Calculated properties

r²SCAN gives HoTb2PmN4 (space group P2/m) a hole effective mass along [010] of 0.45 m₀, a [101] hole mass of 0.46 m₀ and a [10−1] hole mass of 0.54 m₀.